* MnNi15 (Pm-3m): MEAM (force field) lowest zone-center optical phonon frequency (negative if imaginary) -107.0 1/cm